Calculated properties

Within DFT-r2SCAN, Sr2ScNbO6 in C2/m is found to have a formation energy of -3.47 eV/atom.